Computed values

methyl-terminated amorphous SiO₂ with residual OH (2.8 Si-CH₃ and 1.4 OH per nm²), a model of SiOCH, Si3H8 adsorbed, 1.45 nm² cell
functional: ωB97M-V//r2SCAN+rVV10
remark: not checked against measurements; one patch of a glass that a learned potential made; the slab may have a lower form
molecular adsorption energy, E(surface + molecule) − E(surface) − E(molecule): -0.57 eV

bare ruthenium(0001), RuO4 adsorbed on a full inhibitor layer of butylamine (bound by BuNH2 → C4H10N* + ½ H2; 2.5 per nm²), 1.57 nm² cell
functional: optB88-vdW//r2SCAN+rVV10
remark: not checked against measurements
molecular adsorption energy, E(surface + molecule) − E(surface) − E(molecule): -4.58 eV

amorphous Si₃N₄ with surface densities of 4.3 NH₂ and 4.3 NH per nm², PCl3 adsorbed, 1.16 nm² cell
functional: HSE06-D3(BJ)//r2SCAN+rVV10
remark: not checked against measurements; one patch of a glass that a learned potential made; the adsorbed molecule has a nearly broken bond; the slab has a lower form
molecular adsorption energy, E(surface + molecule) − E(surface) − E(molecule): -1.06 eV

bare tungsten(110), tetrakis(dimethylamido)hafnium adsorbed on a full inhibitor layer of aniline (bound by aniline → C6H6N* + ½ H2; 2.0 per nm²), less one molecule per cell,, 1.48 nm² cell
functional: r2SCAN+rVV10
remark: not checked against measurements
molecular adsorption energy, E(surface + molecule) − E(surface) − E(molecule): -2.50 eV

amorphous Al2O3 with 7.2 OH per nm², carrying the product of O-H* + Ru(EtCp)2 → O-Ru(EtCp)* + EtCpH, H2 adsorbed, 1.11 nm² cell
functional: r2SCAN+rVV10
remark: not checked against measurements; one patch of a glass that a learned potential made; the adsorbed molecule has a nearly broken bond; the slab has a lower form
molecular adsorption energy, E(surface + molecule) − E(surface) − E(molecule): -0.22 eV